We ran DFT-HSE06 on a (1 0 0)-oriented Cs2TeCl4Br2 surface in I4/mmm (15.1 Å film) and found that its surface energy is 0.07 J/m2. Experimentally, CdS (P63mc) has a refractive index of 2.32. When B1 cadmium sulfide is calculated with mTASK, the E_onset (α = 10 μm⁻¹) is 3.753 eV, the 589 nm reflectivity is 19.66 %, the n(589 nm) is 2.593, the k at 589 nm is 0.000, the n(193 nm) is 1.480 and the k at 193 nm is 2.355.